Calculated properties

According to HSE06, SnSc2Se4 (#166) (remark: doubtful: it includes the strain energy of another functional's geometry) has an E_form of -1.43 eV/atom.
According to OFR2, MgPd5Al4 (#123) has an E_form of -0.84 eV/atom.
At the LDA level, PdPtAgZn (#139) shows an E_form of -0.34 eV/atom.
At the LDA level, Ga2Se2Te (#160) shows an E_form of -0.36 eV/atom.